First-principles data

When HfO6Si2 in C2, no. 5 is calculated with MACE-MPA-0 (machine-learned potential), the formation enthalpy is -3.13 eV atom⁻¹.
When Al2BIn3P3Sb3 in P31m, no. 157 is calculated with GGA-PBEsol, the formation enthalpy is -0.08 eV atom⁻¹.
We ran GGA-PBE on Sn2Hf3GeSi2O16 in Pmm2 (remark: doubtful: it includes the strain energy of another functional's geometry) and found that its formation enthalpy is -2.40 eV atom⁻¹.
When GaInN6ScY3 in Cm, no. 8 is calculated with MACE-MPA-0 (machine-learned potential), the formation enthalpy is -1.10 eV atom⁻¹.
When Sn6Ge3PbSi2 in C2 is calculated with PET-OMAD-S (machine-learned potential), the formation enthalpy is 0.11 eV atom⁻¹.
When ordered SrHf0.75Zr0.25O3 in P4/m, no. 83 is calculated with GGA-PBEsol, the formation enthalpy is -3.48 eV atom⁻¹.
We ran r2SCAN+rVV10 on a 2D sheet of SSeW in Cm, no. 8 (1 layer) (remark: doubtful: it includes the strain energy of another functional's geometry) and found that its formation enthalpy is -0.72 eV atom⁻¹.
We ran GGA-PBEsol on ordered Mg0.75Cd0.25H2 in Cmmm, no. 65 and found that its formation enthalpy is -0.08 eV atom⁻¹.
When orthorhombic FeS2 is calculated with r2SCAN meta-GGA (remark: doubtful: it includes the strain energy of another functional's geometry), the formation enthalpy is -0.52 eV atom⁻¹. In experiments on FeS2 (Pnnm), the formation enthalpy is -169.4 kJ/mol (marcasite, 298 K).
When ordered Mg0.5Zn0.25Hg0.25Se0.25Te0.75 in Pm, no. 6 is calculated with PBE+D3(BJ), the formation enthalpy is -0.53 eV atom⁻¹.
When As2CuMn3 in P4mm, no. 99 is calculated with DFT-LDA (remark: doubtful: it includes the strain energy of another functional's geometry), the formation enthalpy is -0.04 eV atom⁻¹.
We ran RPBE on marcasite FeTe2 in Pnnm (remark: doubtful: it includes the strain energy of another functional's geometry) and found that its formation enthalpy is -0.08 eV atom⁻¹. Experiment gives it a formation enthalpy of -17.2 kcal/mol, or -0.249 eV/atom (298 K).